Computed values

Formula  System  Method  Mean distance from B to 3 Si neighbours (for the defect's B, 64-site cell, one k-point) [Å]
silicon-I  B_Si-As_Si associate, charge 0, C3v symmetry  PBEsol at r2SCAN's lattice  2.090